DFT results

When TiMoAl in P3m1 (at the lattice parameters of TiCoAl) is calculated with DFT (PBE), the computed band gap is 0.00 eV. We ran SevenNet-l3i5 (machine-learned potential) on MgTi2O4 in Fd-3m (at 5 GPa) and found that its volume is 10.8 Å³/atom. When 4H-ZnS (input structure: variant 2 in space group P63mc) is calculated with HSE06@PBE, the computed band gap is 3.20 eV. Experimentally, it has a band gap of 3.85 eV (4H). We ran DFT (PBE) on MgSc2O4 in I4/mmm and found that its formation energy is -2.78 eV/atom. We ran DFT (PBE) on B1 ScP and found that its density of states at the Fermi level is 0.127 states/eV per atom, its shear modulus (Hill average) is 63.73 GPa, its Young's modulus (Hill average) is 157.0 GPa, its elastic constant C11 is 219.1 GPa, its elastic constant C12 is 36.96 GPa and its elastic constant C44 is 50.02 GPa. We ran DFT-LDA on Bi4PO4Br in C2/m (remark: doubtful: the gap is so narrow that the bands may be inverted) and found that its hole mass (harmonic mean over directions) is 0.359 m_e. We ran SCAN on NdNiO3 in Pm-3m (remark: not the ground state; doubtful: it includes the strain energy of another functional's geometry) and found that its formation energy is -2.33 eV/atom. When Al4NP2As in Amm2 (at a pressure of 8 GPa) is calculated with RPBE, the computed band gap is 0.00 eV. When Li3PS4 in I-42m (+2% uniaxial strain along [110]) is calculated with optB88-vdW, the volume is 19.8 Å³/atom. We ran DFT (PBE) on NbV2O6 in P-3m1 (on the lattice of NbZr2O6) and found that its spin polarisation near the Fermi level is 100 %. When B2CoNi in P4/mmm is calculated with DFT (PBE), the Drude plasma energy (along c) is 5.431 eV, the resistivity times mean free path, ρλ (mean over directions) is 7.528 10⁻¹⁶ Ω m², the resistivity times mean free path, ρλ (in the basal plane) is 6.761 10⁻¹⁶ Ω m² and the resistivity times mean free path, ρλ (along c) is 9.740 10⁻¹⁶ Ω m². We ran PBE+D3(BJ) on ScTaSe2Te2 in P3m1 and found that its volume is 24.9 Å³/atom.